Zr4MoIn3 (space group P4/mmm), neutral Mo-on-Zr antisite (12-fold site), 32-atom cell, from the pure elements by HSE (remark: doubtful: it includes the strain energy of another functional's geometry) -> energy of formation 2.24 eV